DFT results

TASK gives a stack of Si3N4 on GaN(1-100) (interface #2) (remark: one small model of the interface; the same calculation in HSE06 missed its lab check) a height of the GaN valence band maximum above that of amorphous Si3N4 of -1.08 eV and a conduction band offset (CBO) of amorphous Si3N4 relative to GaN, positive if the amorphous Si3N4 CBM is higher of 2.49 eV.
PBEsol gives the 180° wall between polar domains on the (11-20) plane of wurtzite AlN (armchair IDB, +2% biaxial strain in the c-plane) (remark: not checked against measurements) a domain wall energy per unit area of 262.7 mJ/m², a barrier to domain-wall propagation by one step, whole wall moving together of 222.3 mJ/m² and a difference in polarization between the domains on either side of the wall of 247.8 μC/cm2.
RPBE//rev-vdW-DF2 predicts that the cyclic surface species cyclo[CCH2CH2CHCHCHCH2CH] on the mixed aluminum/iridium-terminated IrAl(110) face (remark: the same calculation in rev-vdW-DF2 missed its lab check) has a formation energy relative to CH4(g) and H2(g) of 10.22 eV.
r2SCAN predicts that the V_W–H complex in W2C in #162 (3 W and 1 C around the hydrogen atom) has a lowest of the three local vibrational mode energies of H (host atoms fixed) of 77 meV, a H vibrational energy ħω (middle of three modes, frozen host lattice) of 99 meV and a highest vibrational mode energy ħω of H (host atoms fixed) of 206 meV.
r2SCAN gives an O atom (bonded to 2 In and 1 Zn; 1.93 Å from the defect) at interstitial H (charge -1; as a hydroxyl; nearest metals In at 2.6 Å, In at 2.7 Å, In at 2.7 Å, Zn at 2.8 Å and Ga at 2.9 Å) in amorphous 5:1:6 indium-gallium-zinc oxide (remark: such values missed their lab check; a learned potential made the glass; metals trap two of the electrons, and in HSE06 such forms are almost never as stable as charge +1; includes a lasting rearrangement of the glass) a ¹⁷O C_Q of 3.71 MHz and a quadrupole asymmetry parameter η of 0.31.
transition-state theory on optB88-vdW//r2SCAN+rVV10 predicts that trichloro(cyclopentadienyl)hafnium adsorbed on bare Pt(111) (1.07 nm² cell, gas at 10 Pa) (remark: not checked against measurements; its electronic state is in doubt) has a log₁₀ of the equilibrium fractional surface coverage of the undissociated molecule at 250 °C, reactions excluded of -0.9.
HSE06 predicts that nitrogen substituting for oxygen in amorphous Ga2O3 (O site, originally CN = 3 with r(O–Ga) = 1.79, 1.86, 1.98 Å) (remark: a learned potential made the glass; not checked against measurements, and a related check on crystals missed; the RPA puts such levels lower in energy; one site in one model) has a charge-state transition level (+1/-1) under the CBM of 1.79 eV.
HSE06 + Boltzmann transport with a constant mean free path gives Ti3LiS6 in #164 (r²SCAN geometry) (remark: the same calculation in r2SCAN missed its lab check; without dispersion, so weakly bound layers or chains may lie too far apart; so anisotropic that a polycrystal's value can lie far from the mean; numerically unsure, as it hardly conducts in one direction) an apparent charge-carrier density from the modulus of the mean Hall constant at 295 K of 0.791 ×10²² cm⁻³.
ωB97M(2)//PBE0-D3(BJ) predicts that the gas-phase reaction TiCpI3 → TiCpI2 + I has a BDE at 298 K of 237.2 kJ/mol.
r2SCAN predicts that tantalum adsorption system on fcc rhodium (100) with one adsorbed atom per cell (lateral cell area of 116 Å²) has a mean length of the Rh–Ta bonds joining the added atoms to the substrate of 2.59 Å.
ωB97M-V//r2SCAN+rVV10 gives the reaction PH2* → PH* + H* (decomposition of an adsorbed fragment; the group's H moves to a surface As atom that is three or more bonds from its site, and its P atom bonds to a surface Ga atom that is two bonds from its site) at a threefold atom at the trench's edge and the dimer atom that it bears (Ga-PH2 and As-H) on otherwise clean (001) surface of GaAs in the β2(2×4) structure (surface cell area 2.55 nm²) (remark: not checked against measurements) a reaction energy of 0.89 eV.
detailed balance with unit sticking on RPBE//rev-vdW-DF2 predicts that CHCOH adsorbed on Ru(0001) (remark: the same calculation in rev-vdW-DF2 missed its lab check on binding energies) has a desorption rate constant at 200 °C, log10(k/s⁻¹) of -10.9, a desorption rate constant at 300 °C, log10(k/s⁻¹) of -5.9 and a desorption rate constant at 400 °C, log10(k/s⁻¹) of -2.4.
rev-vdW-DF2//r2SCAN+rVV10 predicts that the reaction SiCl4 → SiCl3* + Cl* on bare Si(100) in the p(2×2) buckled-dimer reconstruction (1.18 nm² surface unit cell) (remark: r2SCAN+rVV10 missed its lab check on barriers; a lower path may exist; the path was followed in a higher electronic state) has an activation energy from the adsorbed state of 0.30 eV and a ΔETS (vs. separated reactants) of -0.13 eV.
r2SCAN+rVV10 gives wurtzite ZnO doped with 16.7% Mg on the cation sites (unstressed, one Zn40Mg8O48 SQS, uniform polarity inversion across the flat-layer hexagonal state) (remark: not checked against measurements) a ferroelectric switching barrier of 77.3 meV per formula unit and a ΔE(reversed − initial), same dopant site occupancy of -0.1 meV per formula unit.
harmonic transition-state theory on rev-vdW-DF2 predicts that CH2NH* → CH2* + NH* on Si-terminated PtSi(011) (b < a < c) (remark: this method missed its lab check on barriers) has a log10(k1/s⁻¹), forward step, T = 200 °C of -3.6, a log10(k1/s⁻¹), forward step, T = 300 °C of -0.5, a log10(k1/s⁻¹), forward step, T = 400 °C of 1.8 and a log10 of the fraction of gas-phase collisions with the surface that lead to reaction at 300 °C of -0.8.
r2SCAN on r2SCAN+rVV10 geometries predicts that paired Y_Hf and V_O at the 180° DW on (100) in o-Hf0.5Zr0.5O2 (Pca2_1) (one defect pair of net charge +1 per 51 Å² of wall, located at (0, 0, 0) and (0.25, -0.25, 0.25) of the non-polar parent cell, 3-coordinate oxygen site, cation species alternating plane by plane along c, tetragonal pattern conserved, polar layers in registry, oxygen remaining in its tetrahedral cation cage during wall motion) (remark: not checked against measurements; the defect changes its form as the wall passes; a layer can be half reversed, so the wall's places are only nominal; the wall slides freely from some places; the fixed cell favours places midway through a step; depends on the cell's width; uncorrected for its images' field, which can attract the wall) has an overall energy barrier for the domain wall to pass the defect, easier direction of 0.913 eV and a ΔE_barrier for the DW to pass the defect, overall, harder direction of 1.026 eV.
r2SCAN ΔSCF on r2SCAN+rVV10 geometries predicts that a surface O atom (bonded to Si, and to Si of the adsorbate; 0.1 Å above the adsorbate-free surface's top heavy atom) beside the adsorbed product of the step O-SiH2(NEt2)* + H → O-SiH(NEt2)* + H2 (earlier: SiH2(NEt2)2 binds at O-H and loses NEt2 as HNEt2) on silanol-terminated SiO2 (α-cristobalite, (101) face) with 4.9 single ≡Si–OH sites per nm² (coverage = 0.61/nm2) (remark: its lab check passed, but had no case like this; the product may have lower forms) has an O 1s core-level binding energy (CLBE, from the surface's pre-adsorption vacuum level, aligned to one measured peak) of 537.79 eV, an O 1s binding energy shift relative to the substrate peak of -0.18 eV, an O 1s initial-state shift vs. the substrate line of 0.04 eV and a final-state contribution to the O 1s core-level shift relative to the substrate peak of -0.22 eV.
r2SCAN + spin-orbit coupling + Boltzmann transport with a constant relaxation time predicts that Chevrel-phase Mo3Se4 (r²SCAN geometry) (remark: the same calculation in r2SCAN missed its lab check on Hall coefficients for a constant mean free path) has an ordinary low-field Hall coefficient RH for B ∥ a at 295 K (negative for electrons) of 23.4 ×10⁻¹⁰ m³/C, an ordinary part of the weak-field Hall coefficient at 295 K for H//c (RH < 0 if electron-like) of 38.8 ×10⁻¹⁰ m³/C and an ordinary ⟨RH⟩ (295 K, B → 0, orientation average) of 28.5 ×10⁻¹⁰ m³/C.
ωB97M-V/SMD//B3LYP-D4 with no outer waters gives the aqueous half-reaction [RuO(H2O)5]²⁺ + H⁺ + e⁻ ⇌ [Ru(OH)(H2O)5]²⁺ (remark: this method missed its lab check; the method's mean absolute error on like measurements is 0.49 V) a standard half-cell reduction potential versus SHE of 1.27 V.
ωB97M-V//ωB97X-D3(BJ) gives the gas-phase ion-pair formation e⁻ + MoOCl(OMe) → MoCl(OMe)⁺ + O⁻ + e⁻ (remark: not checked against measurements) a thermochemical threshold at 0 K of 12.59 eV.
LDA + Kubo-Greenwood on PBEsol geometries gives anti-site disordering in Al3Ni2 in #164 (long-range order parameter S = 0.75, with 1 fully ordered and 0 fully disordered, static lattice, directionally averaged) (remark: not checked against measurements) a residual resistivity ρ0 of 64.5 μΩ·cm.
ωB97M-V//ωB97X-D3(BJ) predicts that the gas-phase dissociation GeMe3(CH2tBu) → GeMe2(CH2tBu) + CH3 (remark: not checked against measurements) has a bond dissociation energy at 0 K of 3.39 eV.
r2SCAN predicts that an ordered alloy formed by replacing 1 out of every 16 C atoms with Sn in C in #227 (charge-neutral C15Sn cell with F-43m symmetry, under [111] uniaxial tensile stress, remaining stresses zero) has a volume change at 1% tensile strain of 0.6 %, a volume change at 2.5% tensile strain of 1.4 %, a volume change at 3.8% tensile strain of 2.0 %, a volume change at 4.4% tensile strain of 2.2 %, a volume change at 5% tensile strain of 2.5 % and a volume change at 5.6% tensile strain of 2.8 %.
ωB97M-V/SMD//B3LYP-D4 with 12 explicit outer waters and a learned potential's vibrations gives the aqueous conversion of [Ta(H3SiO4)2(OH)3(H2O)] (octahedral, singlet, ligand bound by 2 O, protonated at O ×6) to [TaO(H3SiO4)2(OH)(H2O)2] (octahedral, singlet, ligand bound by 2 O, protonated at O ×6) (balanced by liquid water; ligand, in any protonation state: silicate) (remark: not checked against measurements; unsure by about 10 kJ/mol) a Gibbs energy change under standard-state conditions at 25 °C of 8.0 kJ/mol.
PBE0-D3(BJ)//ωB97X-D3(BJ) predicts that the reaction RuH2(CO)4(g) + e⁻ → RuH2(CO)3⁺(g, rearranged) + CO(g) + 2e⁻ (remark: not checked against measurements) has a thermochemical threshold at 0 K of 9.49 eV.
r2SCAN predicts that a Ga atom (bonded to 5 O; 3.27 Å from the defect) at interstitial H (charge -1; as H on metal; nearest metals Ga at 1.6 Å, Ga at 2.6 Å, Ga at 3.1 Å, Ga at 3.2 Å and Ga at 3.3 Å) in indium gallium oxide (amorphous, 1 In per 5 Ga) (remark: such values missed their lab check; a learned potential made the glass; usually not the lowest form at this charge) has a ⁷¹Ga QCC (C_Q) of 16.9 MHz and a quadrupole asymmetry parameter η of 0.33.
r2SCAN gives the 96 O atoms in amorphous In-Ga-Zn oxide (In:Ga:Zn = 4:2:3) (defect-free, quenched sample 4) (remark: not checked against measurements; a learned potential made the glass) a mean initial-state ΔEB(O 1s) for the 8 sites with 2 In + 1 Ga coordination (zero at the mean of all O sites) of 0.05 eV, a mean initial-state ΔEB(O 1s) for the 5 sites with 2 In + 2 Ga coordination (zero at the mean of all O sites) of 0.28 eV, a site-averaged initial-state O 1s core-electron binding energy (CEBE) shift in the 2 In + 1 Ga + 1 Zn coordination environment (7 sites, zero at the mean of all O) of -0.03 eV, a mean initial-state ΔEB(O 1s) for the 3 sites with 2 In + 1 Zn coordination (zero at the mean of all O sites) of -0.54 eV, a mean initial-state ΔEB(O 1s) for the 15 sites with 2 In + 2 Zn coordination (zero at the mean of all O sites) of 0.02 eV and a mean initial-state ΔEB(O 1s) for the 3 sites with O–In coordination number 3 (zero at the mean of all O sites) of -0.33 eV.
HSE06 on r2SCAN+rVV10 geometries gives a free-standing (001) film of 6 cation layers cut from polar orthorhombic (Pca21) Hf0.5Zr0.5O2 (polar axis c, Hf and Zr in alternate planes, with 3 H2O taken up on each face and 1 × (H⁺ taken off on the positive face and H⁺ added on the negative face) per 26 Å² cell) (remark: not checked against measurements; rough, as the bare film leaves this phase) a H2O adsorption energy per cell relative to the bare film (negative = favorable) of -5.929 eV.
rev-vdW-DF2 with HSE06 band edges gives Ba on Y's site in cubic Y2O3 in Ia-3 (on the 8a site with 6 O neighbours at a mean 2.28 Å, with the pure elements as reservoirs) (remark: not converged with the cell's size; not checked against measurements) a formation energy with the Fermi level at midgap of 3.69 eV and a ground-state defect charge for EF − EV = Eg/2 of -1 e.
ωB97X-D3(BJ) gives the GaH(CH3)2···Al(CH3)3 product complex formed by gas-phase ligand exchange between Ga(CH3)3 and AlH(CH3)2 (total electron spin 0) a length of the Ga–C bond that is cleaved in the reaction of 3.82 Å, a Mayer bond order of the Ga–C bond broken in the reaction of 0.00, a length of the Al–H bond that is cleaved in the reaction of 1.74 Å, a Mayer bond order of the Al–H bond broken in the reaction of 0.46, a r(Ga–H) for the bond made in the reaction of 1.73 Å and a MBO of the Ga–H bond that forms in the reaction of 0.45.
ωB97M(2)//PBE0-D3(BJ) gives the gas-phase reaction SiI(CH3)3 → SiI(CH3)2 + CH3 (remark: not checked against measurements) a reaction enthalpy ΔrH at T = 298 K of 387.8 kJ/mol.
rev-vdW-DF2 predicts that SiI_ads → I_ads + Si_ads on Si-precovered Mo(110), with 16.9 × 10^14 Si atoms/cm² already on the surface (1.12 nm² surface supercell) (remark: the barrier may be too high, as the path starts above the reactants' lowest state; the saddle has no imaginary mode on a rigid slab) has a Si-I separation at the saddle point for the dissociating bond of 2.88 Å, a net charge on the adsorbate at the saddle point (Bader partitioning) of -0.03 e and an E_ZPE(TS) − E_ZPE(IS) of -0.03 eV.